DFT results

compound	space group	method	result
Cs$_2$LiRhH$_6$	#164	r2SCAN	nearest-neighbour Rh–H distance 1.67 Å; nearest-neighbour Li–H distance 2.02 Å; nearest-neighbour Cs–H distance 3.18 Å
Ti$_3$Mo$_2$Pt	#65	r2SCAN	nearest-neighbour Ti–Mo distance 2.69 Å; nearest-neighbour Ti–Pt distance 2.73 Å
PbCu(CO$_3$)$_2$	#2	r2SCAN	nearest-neighbour C–O distance 1.26 Å; nearest-neighbour Cu–O distance 1.95 Å; nearest-neighbour Pb–O distance 2.57 Å
Cs$_3$AuSe	#11	r2SCAN+rVV10	smallest gold–gold separation d$_{min}$ 2.84 Å; nearest-neighbour Cs–Au distance 3.41 Å; nearest-neighbour Cs–Se distance 3.52 Å
YCoAs$_2$	#129	r2SCAN	nearest-neighbour Co–As distance 2.33 Å; smallest arsenic–arsenic separation d$_{min}$ 2.78 Å; nearest-neighbour Y–As distance 2.99 Å
Ti$_2$CoAs	#11	r2SCAN	nearest-neighbour Co–As distance 2.37 Å; nearest-neighbour Ti–Co distance 2.44 Å
Rb$_3$MnO$_4$	#5	r2SCAN+U	nearest-neighbour Mn–O distance 1.69 Å; nearest-neighbour Rb–O distance 2.64 Å
Zr$_6$MoIn	#148	r2SCAN	nearest-neighbour Zr–Mo distance 2.79 Å; nearest-neighbour Zr–In distance 3.14 Å
Co(NH$_3$)$_2$Cl$_2$	#12	r2SCAN+U+rVV10	nearest-neighbour N–H distance 1.02 Å; nearest-neighbour Co–N distance 2.08 Å; nearest-neighbour H–Cl distance 2.49 Å
Sc$_3$Cu	#71	r2SCAN	nearest-neighbour Sc–Cu distance 2.71 Å
K$_2$ErTmTe$_4$	#10	r2SCAN+rVV10	nearest-neighbour Tm–Te distance 3.05 Å; nearest-neighbour Er–Te distance 3.06 Å; nearest-neighbour K–Te distance 3.47 Å
La$_3$Mg$_4$	#139	r2SCAN	smallest magnesium–magnesium separation d$_{min}$ 3.11 Å; smallest lanthanum–lanthanum separation d$_{min}$ 3.51 Å
Na$_2$NpSe$_3$	#12	r2SCAN+rVV10	nearest-neighbour Np–Se distance 2.83 Å; nearest-neighbour Na–Se distance 2.91 Å
ScMn$_6$Sn$_6$	#191	r2SCAN	nearest-neighbour Mn–Sn distance 2.75 Å; nearest-neighbour Sc–Sn distance 3.01 Å
SrMg$_2$Ir$_2$B	#123	r2SCAN	nearest-neighbour Ir–B distance 2.11 Å; nearest-neighbour Mg–Ir distance 2.63 Å; nearest-neighbour Sr–B distance 3.14 Å
KNiVO$_4$·H$_2$O	#31	r2SCAN+U	nearest-neighbour O–H distance 0.98 Å; nearest-neighbour V–O distance 1.67 Å; nearest-neighbour Ni–O distance 2.01 Å; nearest-neighbour K–O distance 2.67 Å